compound	symmetry	case	theory	remark	result
tetragonal SrTiO<sub>3</sub>	-	Ag at the Ti position (AgTi), charge -2, spin 1/2, about Ci symmetry, nucleus: Ti with 6 O at 1.84 to 2.01 Å, 3.89 Å from the atom with the most spin, mean of 2 alike	PBEsol on HSE06 geometries	not checked against measurements; some of the distortion may be the host's own	quadrupole coupling eQVzz/h of ⁴⁷Ti -18.4 MHz
monoclinic HfO<sub>2</sub>	-	Si–Ti complex (SiHf–TiHf), charge -1, spin 1/2, about C1 symmetry, nucleus: Ti with 7 O at 2.01 to 2.33 Å and 1 Si at 2.83 Å, part of the defect and with the most spin	HSE06	not checked against measurements	quadrupole coupling eQVzz/h of ⁴⁷Ti -49.5 MHz; field-gradient asymmetry η 0.40
wurtzite AlN	P63mc	Ca on Al's site next to Ti on Al's site, charge -1, spin 1/2, about Cs symmetry, nucleus: Ti with 4 N at 1.90 to 2.05 Å, part of the defect and with the most spin	HSE06	not checked against measurements	quadrupole coupling eQVzz/h of ⁴⁷Ti 27.5 MHz; field-gradient asymmetry η 0.68
rutile (TiO<sub>2</sub>)	-	Ru at the Ti position (RuTi), charge 0, spin 1, about D2h symmetry, nucleus: Ti with 6 O at 1.91 to 1.99 Å, 2.93 Å from the atom with the most spin, mean of 2 alike	HSE06	not checked against measurements; the sign means little, as η is near 1	quadrupole coupling eQVzz/h of ⁴⁷Ti -15.3 MHz; field-gradient asymmetry η 0.94
β-Si3N4	P63/m	Si on N's site next to Ti on Si's site, charge +3, spin 1, on the N site with 3 Si at a mean 1.74 Å, about Cs symmetry, nucleus: Ti with 6 N at 2.47 to 2.61 Å and 3 Si at 2.71 to 2.80 Å, part of the defect and with the most spin	PBEsol on HSE06 geometries	not checked against measurements	quadrupole coupling eQVzz/h of ⁴⁷Ti 19.1 MHz